Computed values

Compound & Symmetry & Case & Functional & Result \\
\hline
Y2IrNiAl & Imm2 & (100) surface, 6.2 Å film & HSE06 & N(E) within ~0.2 eV of E_F 0.500 states/eV per atom \\
(11-20)-oriented Al2 In2 N1 P3 surface & P3m1 & 3.8 Å thick film & mTASK & ionization potential (IP) 5.72 eV \\